Relaxed structures from a DFT study of interstitial Ti at the 90° Shockley partial in Ge (Fd-3m)

They can include metastable forms and reference structures, such as a clean host or a free molecule. Learned potentials proposed many of the starting structures, and made any amorphous part.

The defect in the dipole's cell (Ge576Ti), relaxed in r2SCAN:
577
Lattice="19.6782 -19.7375 0.0104 21.9969 19.7375 -0.0297 0 0 16.0607" pbc="T T T"
Ge 20.507 -16.858 0.02
Ge 22.787 -16.017 0.017
Ge 15.716 -13.594 0.009
Ge 22.693 -13.561 0.012
Ge 18.038 -12.753 0.012
Ge 24.97 -12.694 0.009
Ge 11.001 -10.325 0.011
Ge 18.012 -10.285 0.01
Ge 24.942 -10.253 0.006
Ge 20.335 -9.458 0.009
Ge 20.369 -6.997 0.011
Ge 27.255 -7.002 -0.005
Ge 15.728 -6.172 0.004
Ge 22.692 -6.166 0.008
Ge 29.559 -6.217 0.019
Ge 8.615 -6.148 0.009
Ge 29.599 -3.784 0.027
Ge 36.37 -3.832 0.018
Ge 8.534 -3.671 0
Ge 15.833 -3.7 0.005
Ge 22.797 -3.707 0.011
Ge 3.84 -2.875 0.023
Ge 18.205 -2.888 0.005
Ge 25.123 -2.872 0.007
Ge 18.515 -0.434 0.011
Ge 25.365 -0.417 0.006
Ge 38.396 -0.439 -0.013
Ge 36.091 0.336 0.002
Ge 1.162 0.417 0.043
Ge 20.846 0.413 -0.004
Ge 35.486 2.757 0
Ge 7.672 2.919 -0.002
Ge 21.137 2.866 0.005
Ge 28.108 2.856 0.004
Ge 14.353 3.017 0.019
Ge 30.52 3.61 0.044
Ge 23.479 3.705 0.006
Ge 37.792 3.677 -0.014
Ge 16.656 3.758 0.005
Ge 30.611 6.101 0.017
Ge 16.72 6.194 0.006
Ge 23.6 6.166 0.001
Ge 32.975 6.896 -0.014
Ge 19.025 6.999 0
Ge 25.938 6.984 0.004
Ge 19.053 9.446 0.002
Ge 12.158 9.462 -0.014
Ge 25.977 9.451 -0.002
Ge 14.463 10.243 0.02
Ge 21.354 10.279 -0.006
Ge 28.311 10.265 0.005
Ge 21.325 12.735 -0.006
Ge 28.291 12.742 -0.006
Ge 16.751 13.48 -0.004
Ge 23.628 13.565 -0.01
Ge 23.536 16.024 -0.01
Ge 18.931 16.831 -0.004
Ge 3.52 -0.411 0.088
Ge 7.956 0.45 0.074
Ge 14.459 12.677 0.068
Ge 31.881 -3.003 0.165
Ge 13.921 0.639 0.278
Ge 32.671 -0.56 0.658
Ge 11.603 0.648 1.309
Ge 11.038 3.001 1.844
Ge 12.199 -6.093 1.943
Ge 12.236 -3.585 1.876
Ge 34.866 -0.632 1.881
Ge 8.715 7.072 1.94
Ge 17.038 -16.865 2.018
Ge 19.333 -16.019 2.023
Ge 19.229 -13.562 2.018
Ge 26.124 -13.524 2.001
Ge 14.496 -12.814 2.017
Ge 21.532 -12.734 2.016
Ge 14.496 -10.315 2.01
Ge 21.499 -10.277 2.013
Ge 28.376 -10.243 1.984
Ge 9.836 -9.45 2.021
Ge 16.835 -9.475 2.021
Ge 30.691 -9.49 2.003
Ge 23.802 -9.44 2.015
Ge 30.689 -7.071 2.01
Ge 16.872 -6.994 2.024
Ge 23.83 -6.988 2.014
Ge 9.846 -6.937 2.01
Ge 19.216 -6.177 2.021
Ge 26.14 -6.169 2.006
Ge 5.042 -3.685 2.036
Ge 19.323 -3.71 2.027
Ge 26.232 -3.715 2.01
Ge 35.271 -3.028 2.033
Ge 21.669 -2.878 2.019
Ge 28.545 -2.912 2.037
Ge 7.364 -2.827 2.046
Ge 14.679 -2.824 1.99
Ge 21.908 -0.42 2.027
Ge 28.793 -0.45 1.954
Ge 17.487 0.415 2.043
Ge 24.248 0.425 2.005
Ge 39.428 0.416 2.006
Ge 4.267 2.888 2.018
Ge 17.711 2.872 2.017
Ge 24.611 2.873 2.018
Ge 34.16 3.499 1.998
Ge 20.029 3.7 2.016
Ge 26.992 3.685 2.03
Ge 6.51 3.771 1.984
Ge 13.267 3.897 1.999
Ge 34.151 6.026 1.991
Ge 20.141 6.157 2.009
Ge 27.1 6.155 2.015
Ge 13.295 6.303 2.011
Ge 29.466 6.938 2.038
Ge 15.607 7.026 2.013
Ge 22.458 6.995 2.008
Ge 29.497 9.436 2.014
Ge 15.617 9.453 2.024
Ge 22.499 9.456 2.006
Ge 17.912 10.264 2.012
Ge 24.819 10.285 2.004
Ge 17.887 12.703 2.019
Ge 24.799 12.751 2.003
Ge 20.168 13.55 2.005
Ge 27.12 13.584 2.002
Ge 20.077 16 2.003
Ge 22.352 16.846 1.999
Ge 22.063 19.309 2.014
Ge 32.974 -6.263 2.088
Ge 15.174 -0.391 2.087
Ge 4.686 0.438 2.096
Ge 31.69 2.745 2.069
Ge 32.992 -3.832 2.156
Ge 7.097 -0.354 2.201
Ge 31.123 0.312 2.324
Ge 11.742 -0.361 3.61
Ge 11.135 -2.77 3.912
Ge 35.902 0.36 3.888
Ge 9.884 3.857 3.865
Ge 9.87 6.28 3.924
Ge 20.511 -16.852 4.033
Ge 22.79 -16.01 4.034
Ge 15.73 -13.587 4.021
Ge 22.688 -13.559 4.025
Ge 18.049 -12.752 4.025
Ge 24.975 -12.727 4.019
Ge 11.004 -10.314 4.025
Ge 18.021 -10.287 4.023
Ge 24.937 -10.283 4.017
Ge 20.342 -9.462 4.022
Ge 27.229 -9.463 4
Ge 13.333 -9.44 4.008
Ge 20.376 -7.001 4.022
Ge 27.233 -7.036 4.011
Ge 13.351 -6.934 3.987
Ge 29.543 -6.303 4.012
Ge 22.696 -6.166 4.021
Ge 8.687 -6.061 4.029
Ge 15.712 -6.139 4.03
Ge 29.574 -3.898 4.02
Ge 15.787 -3.656 4.039
Ge 22.802 -3.709 4.019
Ge 8.677 -3.538 4.024
Ge 3.813 -2.882 4.034
Ge 18.18 -2.871 4.037
Ge 25.124 -2.88 4.014
Ge 3.495 -0.419 4.046
Ge 25.354 -0.423 3.998
Ge 38.271 -0.439 3.97
Ge 1.172 0.425 4.029
Ge 27.681 0.374 3.955
Ge 28.151 2.813 4.034
Ge 35.501 2.815 3.984
Ge 14.286 2.906 3.984
Ge 21.141 2.869 4.027
Ge 7.62 3.017 4.019
Ge 16.598 3.702 4.018
Ge 23.482 3.71 4.023
Ge 37.817 3.684 3.991
Ge 16.696 6.154 4.017
Ge 23.606 6.175 4.016
Ge 32.994 6.912 4.006
Ge 19.004 6.974 4.015
Ge 25.946 7 4.015
Ge 12.158 7.072 4.016
Ge 19.041 9.424 4.015
Ge 12.154 9.49 4.021
Ge 25.994 9.475 4.011
Ge 14.468 10.241 4.032
Ge 21.341 10.268 4.014
Ge 28.334 10.307 4.01
Ge 21.317 12.724 4.013
Ge 28.339 12.799 4.004
Ge 16.737 13.502 4.032
Ge 23.616 13.557 4.008
Ge 23.519 16.013 4.006
Ge 18.927 16.839 4.009
Ge 36.366 -3.8 4.056
Ge 18.474 -0.416 4.103
Ge 14.034 0.442 4.067
Ge 20.833 0.416 4.063
Ge 30.6 3.567 4.112
Ge 30.636 6.076 4.061
Ge 14.459 12.664 4.056
Ge 31.808 -3.013 4.167
Ge 8.062 0.63 4.302
Ge 31.251 -0.653 4.641
Ge 10.368 0.641 5.346
Ge 28.948 -0.632 5.766
Ge 10.92 2.985 5.874
Ge 17.023 -16.869 6.039
Ge 19.324 -16.029 6.042
Ge 19.224 -13.569 6.038
Ge 26.121 -13.508 6.042
Ge 14.554 -12.747 6.028
Ge 21.528 -12.742 6.036
Ge 14.527 -10.269 6.015
Ge 21.492 -10.285 6.034
Ge 28.384 -10.255 6.003
Ge 9.837 -9.45 6.034
Ge 16.86 -9.452 6.028
Ge 23.796 -9.455 6.025
Ge 30.684 -9.459 6.036
Ge 16.892 -6.982 6.026
Ge 23.819 -7.007 6.029
Ge 30.685 -7.038 6.041
Ge 9.846 -6.944 6.034
Ge 19.234 -6.171 6.029
Ge 26.125 -6.197 6.02
Ge 12.194 -6.098 6.011
Ge 26.191 -3.759 6.025
Ge 5.025 -3.704 6.03
Ge 19.344 -3.71 6.03
Ge 12.223 -3.595 5.988
Ge 28.496 -3.011 6.004
Ge 21.692 -2.875 6.03
Ge 35.19 -2.928 6.023
Ge 7.329 -2.824 6.022
Ge 34.968 -0.451 5.957
Ge 21.982 -0.423 6.042
Ge 24.319 0.422 6.026
Ge 39.396 0.41 5.98
Ge 4.269 2.901 6.032
Ge 17.69 2.867 6.033
Ge 24.623 2.877 6.025
Ge 13.228 3.744 6.002
Ge 20.017 3.695 6.027
Ge 26.996 3.688 6.018
Ge 34.319 3.66 6.021
Ge 6.518 3.795 6.046
Ge 34.231 6.135 6.011
Ge 13.263 6.19 6.009
Ge 20.134 6.154 6.024
Ge 27.101 6.16 6.018
Ge 8.729 7.05 5.959
Ge 15.573 6.979 6.023
Ge 22.453 6.99 6.02
Ge 29.455 6.969 6.03
Ge 15.6 9.415 6.032
Ge 22.496 9.45 6.019
Ge 29.493 9.457 6.018
Ge 17.901 10.235 6.023
Ge 24.814 10.279 6.016
Ge 17.884 12.675 6.023
Ge 24.794 12.741 6.012
Ge 20.16 13.551 6.017
Ge 27.11 13.572 6.008
Ge 20.079 16.008 6.018
Ge 22.358 16.851 6.017
Ge 22.075 19.32 6.009
Ge 32.99 -6.277 6.067
Ge 32.972 -3.858 6.121
Ge 14.633 -2.821 6.073
Ge 6.821 -0.384 6.13
Ge 4.523 0.435 6.072
Ge 17.302 0.423 6.109
Ge 31.992 2.801 6.095
Ge 14.882 -0.351 6.211
Ge 32.673 0.389 6.284
Ge 10.235 -0.391 7.623
Ge 10.858 -2.805 7.919
Ge 27.949 0.352 7.876
Ge 9.886 3.844 7.915
Ge 15.733 -13.573 8.045
Ge 22.695 -13.557 8.045
Ge 18.051 -12.742 8.048
Ge 24.973 -12.689 8.041
Ge 11.009 -10.302 8.044
Ge 18.021 -10.274 8.043
Ge 24.947 -10.247 8.037
Ge 13.346 -9.461 8.026
Ge 20.344 -9.452 8.042
Ge 27.249 -9.428 8.011
Ge 13.379 -6.972 8.003
Ge 20.377 -6.989 8.043
Ge 27.272 -6.988 8.027
Ge 15.734 -6.164 8.036
Ge 22.703 -6.162 8.039
Ge 29.58 -6.189 8.045
Ge 8.617 -6.147 8.04
Ge 36.343 -3.799 8.006
Ge 8.537 -3.67 8.032
Ge 15.837 -3.695 8.038
Ge 22.812 -3.7 8.042
Ge 29.626 -3.745 8.045
Ge 18.21 -2.883 8.039
Ge 25.145 -2.871 8.033
Ge 18.52 -0.431 8.045
Ge 25.52 -0.426 7.972
Ge 38.35 -0.439 8.006
Ge 20.856 0.413 8.029
Ge 36.032 0.362 7.987
Ge 28.198 2.824 7.984
Ge 35.524 2.806 8.034
Ge 7.671 2.919 8.029
Ge 21.138 2.866 8.032
Ge 30.611 3.607 8.021
Ge 23.479 3.705 8.026
Ge 37.826 3.697 8.03
Ge 16.651 3.76 8.037
Ge 30.642 6.106 8.016
Ge 16.717 6.195 8.035
Ge 23.598 6.166 8.026
Ge 9.861 6.267 7.969
Ge 32.999 6.93 8.015
Ge 12.158 7.043 8.012
Ge 19.021 6.999 8.032
Ge 25.936 6.986 8.021
Ge 19.052 9.444 8.032
Ge 12.155 9.466 8.02
Ge 25.977 9.454 8.022
Ge 14.466 10.232 8.038
Ge 21.351 10.281 8.026
Ge 28.308 10.277 8.022
Ge 21.326 12.736 8.023
Ge 28.29 12.75 8.019
Ge 16.732 13.502 8.013
Ge 23.628 13.568 8.022
Ge 23.538 16.025 8.023
Ge 18.913 16.831 8.018
Ge 20.508 -16.855 8.054
Ge 22.787 -16.015 8.05
Ge 3.842 -2.874 8.055
Ge 3.529 -0.409 8.118
Ge 1.176 0.421 8.07
Ge 7.958 0.45 8.105
Ge 14.35 3.017 8.05
Ge 14.454 12.655 8.051
Ge 31.942 -3.004 8.159
Ge 13.916 0.639 8.311
Ge 32.493 -0.633 8.511
Ge 11.601 0.649 9.342
Ge 34.737 -0.638 9.816
Ge 12.237 -3.583 9.909
Ge 11.037 3.001 9.875
Ge 26.123 -13.522 10.034
Ge 14.5 -10.308 10.043
Ge 21.503 -10.274 10.047
Ge 28.373 -10.242 10.017
Ge 30.682 -9.481 10.039
Ge 23.807 -9.434 10.047
Ge 30.678 -7.058 10.048
Ge 23.84 -6.982 10.047
Ge 9.847 -6.934 10.044
Ge 26.151 -6.159 10.038
Ge 12.2 -6.09 9.976
Ge 26.248 -3.705 10.044
Ge 35.231 -3.023 10.027
Ge 21.684 -2.874 10.048
Ge 14.679 -2.823 10.022
Ge 21.968 -0.42 10.032
Ge 28.812 -0.448 10.023
Ge 24.343 0.413 9.985
Ge 39.424 0.414 10.008
Ge 17.71 2.875 10.047
Ge 24.632 2.869 10.019
Ge 34.175 3.519 10.028
Ge 20.031 3.7 10.043
Ge 27.011 3.672 9.996
Ge 6.51 3.772 10.015
Ge 13.265 3.896 10.031
Ge 34.156 6.042 10.023
Ge 27.108 6.149 10.013
Ge 20.141 6.156 10.038
Ge 13.295 6.302 10.041
Ge 15.607 7.025 10.043
Ge 22.459 6.994 10.035
Ge 29.463 6.962 10.023
Ge 8.713 7.073 9.972
Ge 15.617 9.45 10.046
Ge 22.5 9.455 10.034
Ge 29.495 9.452 10.022
Ge 17.91 10.268 10.036
Ge 24.82 10.284 10.031
Ge 17.882 12.709 10.028
Ge 24.8 12.749 10.032
Ge 20.165 13.552 10.03
Ge 27.121 13.583 10.032
Ge 20.068 16.001 10.025
Ge 22.346 16.847 10.025
Ge 22.061 19.311 10.027
Ge 17.041 -16.867 10.061
Ge 19.335 -16.018 10.063
Ge 19.231 -13.561 10.055
Ge 14.501 -12.806 10.052
Ge 21.534 -12.731 10.05
Ge 16.839 -9.47 10.053
Ge 9.838 -9.445 10.054
Ge 16.876 -6.99 10.056
Ge 32.986 -6.332 10.085
Ge 19.222 -6.173 10.052
Ge 33 -3.93 10.146
Ge 5.043 -3.686 10.067
Ge 19.333 -3.706 10.058
Ge 28.566 -2.903 10.063
Ge 7.365 -2.827 10.077
Ge 15.173 -0.39 10.117
Ge 4.69 0.439 10.127
Ge 17.485 0.418 10.071
Ge 31.697 2.809 10.091
Ge 4.267 2.888 10.051
Ge 7.1 -0.354 10.232
Ge 31.111 0.394 10.181
Ge 11.741 -0.36 11.643
Ge 11.134 -2.77 11.943
Ge 35.881 0.309 11.876
Ge 9.885 3.856 11.896
Ge 13.329 -9.445 12.041
Ge 27.24 -9.439 12.033
Ge 27.253 -7.003 12.049
Ge 13.351 -6.937 12.019
Ge 36.359 -3.796 12.046
Ge 25.141 -2.869 12.05
Ge 32.377 -0.527 12.021
Ge 25.376 -0.413 12.029
Ge 38.272 -0.436 11.966
Ge 1.167 0.425 12.05
Ge 27.697 0.433 12.002
Ge 35.461 2.765 12.022
Ge 14.288 2.905 12.014
Ge 21.151 2.867 12.046
Ge 28.115 2.872 12.041
Ge 7.621 3.017 12.049
Ge 23.496 3.702 12.033
Ge 37.784 3.659 12.033
Ge 16.697 6.158 12.05
Ge 23.612 6.168 12.036
Ge 9.87 6.279 11.954
Ge 32.982 6.903 12.038
Ge 19.006 6.977 12.044
Ge 25.954 6.989 12.028
Ge 12.158 7.071 12.045
Ge 19.041 9.427 12.04
Ge 12.153 9.489 12.048
Ge 25.997 9.466 12.032
Ge 21.342 10.268 12.042
Ge 28.336 10.3 12.036
Ge 21.314 12.724 12.039
Ge 28.339 12.794 12.034
Ge 16.743 13.504 12.046
Ge 23.615 13.555 12.037
Ge 23.515 16.012 12.033
Ge 18.926 16.845 12.032
Ge 20.515 -16.851 12.067
Ge 22.793 -16.005 12.067
Ge 15.713 -13.609 12.056
Ge 22.693 -13.553 12.058
Ge 18.036 -12.762 12.06
Ge 24.981 -12.716 12.051
Ge 11.004 -10.32 12.06
Ge 18.016 -10.295 12.056
Ge 24.947 -10.268 12.05
Ge 20.339 -9.464 12.054
Ge 20.378 -7.001 12.054
Ge 22.7 -6.162 12.052
Ge 29.557 -6.226 12.05
Ge 8.686 -6.061 12.062
Ge 15.711 -6.141 12.061
Ge 29.606 -3.797 12.079
Ge 15.788 -3.657 12.069
Ge 22.814 -3.704 12.053
Ge 8.676 -3.539 12.056
Ge 31.878 -2.99 12.116
Ge 3.81 -2.885 12.064
Ge 18.182 -2.871 12.064
Ge 3.491 -0.42 12.071
Ge 18.489 -0.416 12.119
Ge 14.033 0.442 12.097
Ge 20.857 0.413 12.067
Ge 16.6 3.705 12.05
Ge 30.514 3.674 12.076
Ge 30.607 6.144 12.052
Ge 14.473 10.224 12.064
Ge 14.475 12.643 12.063
Ge 8.061 0.63 12.334
Ge 10.366 0.641 13.378
Ge 10.921 2.984 13.904
Ge 14.494 -10.322 14.045
Ge 28.382 -10.255 14.032
Ge 12.192 -6.101 14.042
Ge 12.223 -3.596 14.018
Ge 35.049 -0.459 14.022
Ge 28.765 -0.417 14.013
Ge 24.293 0.426 14.047
Ge 39.391 0.404 13.997
Ge 13.23 3.743 14.031
Ge 34.148 6.002 14.042
Ge 13.266 6.189 14.038
Ge 8.731 7.05 13.988
Ge 22.461 6.983 14.047
Ge 22.499 9.445 14.047
Ge 17.904 10.237 14.05
Ge 24.819 10.269 14.044
Ge 17.885 12.678 14.046
Ge 24.794 12.735 14.041
Ge 20.162 13.551 14.046
Ge 27.111 13.564 14.04
Ge 20.075 16.007 14.045
Ge 22.354 16.851 14.043
Ge 22.071 19.319 14.03
Ge 17.017 -16.875 14.069
Ge 19.319 -16.031 14.072
Ge 19.223 -13.57 14.068
Ge 26.122 -13.507 14.072
Ge 14.489 -12.824 14.058
Ge 21.529 -12.737 14.066
Ge 21.498 -10.277 14.064
Ge 9.833 -9.456 14.066
Ge 16.834 -9.483 14.058
Ge 30.684 -9.463 14.061
Ge 23.803 -9.438 14.056
Ge 16.877 -7.005 14.055
Ge 23.834 -6.984 14.06
Ge 30.661 -7.038 14.068
Ge 9.844 -6.948 14.065
Ge 32.994 -6.368 14.1
Ge 19.222 -6.184 14.058
Ge 26.143 -6.152 14.055
Ge 33.025 -3.956 14.145
Ge 5.024 -3.709 14.06
Ge 19.337 -3.719 14.057
Ge 26.241 -3.699 14.065
Ge 35.288 -2.957 14.076
Ge 21.685 -2.88 14.057
Ge 28.554 -2.882 14.072
Ge 7.326 -2.825 14.052
Ge 14.633 -2.822 14.101
Ge 21.967 -0.425 14.063
Ge 4.515 0.434 14.102
Ge 17.312 0.423 14.13
Ge 31.072 0.371 14.142
Ge 31.658 2.771 14.074
Ge 4.272 2.901 14.062
Ge 17.697 2.867 14.061
Ge 24.607 2.879 14.054
Ge 34.153 3.462 14.051
Ge 20.027 3.693 14.052
Ge 26.97 3.704 14.053
Ge 6.52 3.795 14.076
Ge 20.139 6.154 14.051
Ge 27.092 6.17 14.05
Ge 15.574 6.983 14.059
Ge 29.448 6.97 14.067
Ge 15.601 9.422 14.073
Ge 29.488 9.455 14.054
Ge 6.815 -0.385 14.16
Ge 14.888 -0.352 14.237
Ti 32.79 -1.372 14.309
Ge 10.233 -0.392 15.653
Ge 10.856 -2.806 15.948
Ge 9.887 3.844 15.945
Ge 27.241 -9.438 16.04
Ge 13.374 -6.983 16.031
Ge 27.699 0.415 16.029
Ge 9.863 6.266 15.998
Ge 12.162 7.04 16.039
Ge 13.335 -9.476 16.054
